Computed values

Sr₂AuSb (strontium gold antimonide) [Fm3̄m], elements: metals by r2SCANh -> ΔE for the lowest-energy site swap of two unlike atoms 1.46 eV